Task: estimate the r2SCAN with semicore states result for an O atom (bonded to 3 Ga at 1.82 to 2.02 Å) in amorphous InGaO_x (In/Ga = 1/5) (pristine structure from quench run 8) (remark: such values missed their lab check; a learned potential made the glass).
Answer: quadrupole coupling C_Q of ¹⁷O 3.24 MHz